crystal; case; theory; remark; shortest pseudocubic lattice parameter [Å]; intermediate pseudocubic lattice constant [Å]; largest pseudocubic lattice parameter [Å]
monoclinic (P21/c) HfO2 with La on 6.25% of the cation sites and compensating vacancies on 1.56% of the O sites, with the dopants filling adjacent cation planes in turn, normal to the polar phase's c axis; stress-free, Hf30La2O63 cell; hybrid DFT (HSE06); not checked against measurements; 5.173; 5.206; 5.335
Ti-substituted Pca2₁ Hf0.5Zr0.5O2, 12.5% of cation sites; epitaxially strained to the (001) plane of the polar phase at -2% biaxial strain, in its own lowest-energy orientation, single Hf14Zr14Ti4O64 SQS; DFT-PBEsol; not checked against measurements; 4.892; 5.121; 5.243
Hf0.75Zr0.25O2 (Pbcn, SG 60) with silicon at 3.12% of cation sites; fully relaxed, single Hf23Zr8SiO64 SQS; DFT-PBEsol; not checked against measurements; 4.909; 5.171; 5.668
scandium-doped Hf0.5Zr0.5O2 in the polar Pca2_1 phase, Sc on 12.5% of cation sites with compensating V_O on 3.12% of O sites; epitaxially strained to the (001) plane of the polar phase at -2% biaxial strain, in its own lowest-energy orientation, single Hf14Zr14Sc4O62 SQS; DFT (r2SCAN); not checked against measurements; 4.953; 5.130; 5.268
(Ca, Ta) co-doped monoclinic Hf0.5Zr0.5O2 (P21/c) with 3.12% Ca and 6.25% Ta on the cation sites; fully relaxed, single Zr15Hf14Ta2CaO64 SQS; DFT (LDA); not checked against measurements; 5.064; 5.161; 5.224
antipolar orthorhombic Pbca Hf0.5Zr0.5O2 with a lanthanum cation fraction of 12.5% and a compensating oxygen-vacancy concentration of 3.12% of O sites; epitaxially strained to the (111) plane of the polar phase at 0% biaxial strain, in its own lowest-energy orientation, single Hf14Zr14La4O62 SQS; DFT-PBEsol; not checked against measurements; 5.076; 5.161; 5.276
(La, P) co-doped monoclinic HfO2 (P21/c) with 6.25% La and 6.25% P on the cation sites; fully relaxed, single Hf28La2P2O64 SQS; DFT (LDA); not checked against measurements; 5.113; 5.130; 5.304
antipolar orthorhombic Pbca Hf0.5Zr0.5O2 with a calcium cation fraction of 6.25% and a compensating oxygen-vacancy concentration of 3.12% of O sites; epitaxially strained to the (111) plane of the polar phase at -2% biaxial strain, in its own lowest-energy orientation, single Hf15Zr15Ca2O62 SQS; DFT (r2SCAN); not checked against measurements; 5.010; 5.097; 5.234
barium-doped Hf0.5Zr0.5O2 in the polar Pca2_1 phase, Ba on 6.25% of cation sites with compensating V_O on 3.12% of O sites; epitaxially strained to the (111) plane of the polar phase at 0% biaxial strain, in its own lowest-energy orientation, single Hf15Zr15Ba2O62 SQS; DFT (LDA); not checked against measurements; 4.991; 5.066; 5.240
HfO2 in the antipolar Pbca structure, dual-substituted on the cation sublattice with 12.5% Y and 6.25% W; fully relaxed, single Hf26Y4W2O64 SQS; DFT (r2SCAN); not checked against measurements; 5.041; 5.093; 5.255
lanthanum-doped ZrO2 in the polar Pca2_1 phase, La on 6.25% of cation sites with compensating V_O on 1.56% of O sites; epitaxially strained to the (111) plane of the polar phase at +2% biaxial strain, in its own lowest-energy orientation, single Zr30La2O63 SQS; DFT (LDA); not checked against measurements; 5.082; 5.108; 5.276
monoclinic (P21/c) ZrO2 with Sn on 6.25% of the cation sites; clamped to the polar phase's (111) plane at 0% biaxial strain, in its own lowest orientation, one quasi-random Zr30Sn2O64 cell; r2SCAN+rVV10; "not checked against measurements; the monoclinic phase is strongly distorted"; 5.086; 5.192; 5.410
ZrO2 in the antipolar Pbca structure, dual-substituted on the cation sublattice with 3.12% Ba and 3.12% Mo; fully relaxed, single Zr30BaMoO64 SQS; DFT-PBEsol; not checked against measurements; 5.041; 5.092; 5.261
(Y, P) co-doped monoclinic Hf0.5Zr0.5O2 (P21/c) with 3.12% Y and 3.12% P on the cation sites; fully relaxed, single Hf15Zr15YPO64 SQS; r2SCAN+rVV10; not checked against measurements; 5.139; 5.180; 5.313
antipolar Pbca phase of ZrO2 with 3.12% of the cations replaced by Y, another 3.12% by Gd and 1.56% of the O atoms removed for charge compensation; fully relaxed, single Zr30YGdO63 SQS; r2SCAN+rVV10; not checked against measurements; 5.050; 5.113; 5.274
Ti-substituted Pca2₁ ZrO2, 12.5% of cation sites; epitaxially strained to the (111) plane of the polar phase at -2% biaxial strain, in its own lowest-energy orientation, single Zr28Ti4O64 SQS; r2SCAN+rVV10; not checked against measurements; 4.990; 5.009; 5.205
oxygen-deficient ferroelectric o-phase Hf0.5Zr0.5O2 (Pca2_1), uncompensated, O-site vacancy fraction 1.56%; epitaxially strained to the (001) plane of the polar phase at +2% biaxial strain, in its own lowest-energy orientation, single Hf16Zr16O63 SQS; r2SCAN+rVV10; not checked against measurements; 4.976; 5.140; 5.354
Mg/Nb co-doped tetragonal HfO2 (P42/nmc) with 6.25% Mg and 12.5% Nb on the cation sites; fully relaxed, single Hf26Nb4Mg2O64 SQS; DFT-PBEsol; "not checked against measurements; the tetragonal cell is distorted, and is tetragonal only on average"; 5.026; 5.048; 5.171
polar orthorhombic (Pca21) ZrO2 with La on 12.5% of the cation sites and compensating vacancies on 3.12% of the O sites; clamped to the polar phase's (001) plane at 0% biaxial strain, in its own lowest orientation, one quasi-random Zr28La4O62 cell; r2SCAN+rVV10; "not checked against measurements; the best-oriented polar phase is strongly distorted"; 5.140; 5.195; 5.275
tetragonal (P42/nmc) ZrO2 doped with Sr on 3.12% of the cation sites, with compensating vacancies on 1.56% and uncompensated vacancies on 3.12% of the O sites; fully relaxed, single Zr31SrO61 SQS; DFT-PBEsol; "not checked against measurements; the tetragonal cell has distorted in this method"; 5.090; 5.101; 5.168
polar Pca2₁ phase of ZrO2 with 6.25 cat.% Y and 6.25 cat.% Nb; epitaxially strained to the (001) plane of the polar phase at +2% biaxial strain, in its own lowest-energy orientation, single Zr28Y2Nb2O64 SQS; r2SCAN+rVV10; not checked against measurements; 5.011; 5.170; 5.381
ZrO2:Eu (12.5 cat%) in the monoclinic P21/c phase with compensating V_O on 3.12% of sites; fully relaxed, single Zr28Eu4O62 SQS; r2SCAN+rVV10; not checked against measurements; 5.186; 5.254; 5.336
Mg/Mo co-doped tetragonal HfO2 (P42/nmc) with 3.12% Mg and 3.12% Mo on the cation sites; fully relaxed, single Hf30MgMoO64 SQS; DFT (r2SCAN); not checked against measurements; 5.061; 5.065; 5.206
P42/nmc tetragonal ZrO2, Sc on 12.5% of cation sites, compensating O vacancies on 3.12% of O sites; epitaxially strained to the (001) plane of the polar phase at -2% biaxial strain, in its own lowest-energy orientation, single Zr28Sc4O62 SQS; DFT (LDA); not checked against measurements; 4.924; 5.045; 5.088
non-polar orthorhombic (Pbcn) HfO2 with Pr on 6.25% of the cation sites and compensating vacancies on 1.56% of the O sites; stress-free, one quasi-random Hf30Pr2O63 cell; DFT-PBEsol; not checked against measurements; 4.969; 5.207; 5.657
polar orthorhombic (Pca21) ZrO2 with Zn on 3.12% of the cation sites and compensating vacancies on 1.56% of the O sites; clamped to the polar phase's (001) plane at 0% biaxial strain, in its own lowest orientation, one quasi-random Zr31ZnO63 cell; DFT-PBEsol; not checked against measurements; 5.049; 5.083; 5.251
magnesium-doped HfO2 in the polar Pca2_1 phase, Mg on 3.12% of cation sites with compensating V_O on 1.56% of O sites; epitaxially strained to the (001) plane of the polar phase at +2% biaxial strain, in its own lowest-energy orientation, single Hf31MgO63 SQS; DFT (r2SCAN); not checked against measurements; 4.978; 5.128; 5.344
(Ca, Mo) co-doped monoclinic ZrO2 (P21/c) with 6.25% Ca and 6.25% Mo on the cation sites; fully relaxed, single Zr28Ca2Mo2O64 SQS; DFT (LDA); not checked against measurements; 5.084; 5.187; 5.226
Al/W co-doped orthorhombic Pbcn HfO2 with 12.5% Al and 6.25% W on the cation sites; fully relaxed, single Hf26Al4W2O64 SQS; r2SCAN+rVV10; not checked against measurements; 4.833; 5.130; 5.654
tetragonal (P42/nmc) ZrO2 with Al on 12.5% of the cation sites and compensating vacancies on 3.12% of the O sites, with the dopants clustered on neighbouring sites; stress-free, Zr28Al4O62 cell; DFT-PBEsol; not checked against measurements; 5.052; 5.052; 5.168
polar orthorhombic (Pca21) ZrO2; clamped to the polar phase's (101) plane at +1% biaxial strain, in its own lowest orientation; DFT (r2SCAN); not checked against measurements; 5.084; 5.123; 5.310
antipolar orthorhombic (Pbca) HfO2 with Y on 6.25% of the cation sites and compensating vacancies on 1.56% of the O sites; clamped to the polar phase's (111) plane at 0% biaxial strain, in its own lowest orientation, one quasi-random Hf30Y2O63 cell; DFT (LDA); not checked against measurements; 4.996; 5.024; 5.180